We ran r²SCAN+rVV10 on beta-lead monoxide and found that its bulk modulus is 30 GPa. When PbO (Pbcm) is measured, the bulk modulus is 22.7 GPa (massicot, single crystal, isothermal, single-crystal XRD compression).